DFT results

Compound & System & Functional & Remark & Result \\
\hline
reduction [SnF(OH)$_4$(H$_2$O)]⁻ + 2 H⁺ + 2 e⁻ → [SnF(OH)$_2$]⁻ + 3 H$_2$O in aqueous solution & - & PBE0-D3(BJ)/SMD//B3LYP-D4 with 12 explicit outer waters & the method's mean absolute error on like measurements is 0.19 V & standard electrode potential vs SHE 0.13 V \\
porous organosilicate glass (SiCOH) with two methyl groups to three Si (modelled as Si27C18O45H54) & one Ar atom, at one cell's bottleneck, centred 2.87 Å from the nearest atom of the undisturbed glass, closest contact Ar to H 2.98 Å & rev-vdW-DF2 on r2SCAN+rVV10 geometries & not checked against measurements; the glass is a bond-switching model; the top is approximate, as no saddle converged & permeation energy barrier ΔE$_{perm}$ (top of the easiest pathway through the glass, with the free gas as zero) -0.10 eV; bottleneck energy of the easiest diffusion path through the glass, relative to the most stable site 0.06 eV \\
amorphous In-Zn mixed oxide with a molar In-to-Zn ratio of 1:3 & O atom (bonded to 1 In and 3 Zn; 2.78 Å from the defect) at interstitial H (charge -1; as H on metal; nearest metals Zn at 1.6 Å, Zn at 1.7 Å, In at 2.7 Å, Zn at 2.7 Å and In at 2.8 Å) & LAK on r2SCAN geometries & such values missed their lab check; a learned potential made the glass; usually not the lowest form at this charge & ¹⁷O quadrupolar coupling constant C_Q -3.18 MHz \\
HBr-induced splitting of Ga(OH)$_2$(H$_2$O)-NH$_2$ (GaN model cluster) at its Ga–N bond under aqueous conditions & 3 further explicit waters, etchant at 1 mol/L, its parts already together, a path on which the metal first binds the new group & r2SCAN-D4/SMD//B3LYP-D4 & this method missed its lab check; includes the metal's uptake of water; the metal may hold too few waters & G$_{rel}$ of the reactant complex (RC) at 25 °C, with the infinitely separated reactants set to zero -18.5 kJ mol⁻¹; relative Gibbs energy of TS1 (Ga-Br formation, 25 °C, separated reactants taken as zero) -13.5 kJ mol⁻¹; Gibbs energy with respect to the infinitely separated reactants of the intermediate with the bond intact and a new group other than water coordinated to the metal at 25 °C -23.5 kJ mol⁻¹; Gibbs free energy change ΔG on going from the separated reactants to the second TS (Ga–N scission) at 25 °C 13.2 kJ mol⁻¹; ΔG of the product complex vs. separated reactants (25 °C) -32.7 kJ mol⁻¹ \\